First-principles data

formula & space group & functional & electron effective mass m* [m_e] \\
\hline
Si3CO8 & C2 & r²SCAN & 0.59 \\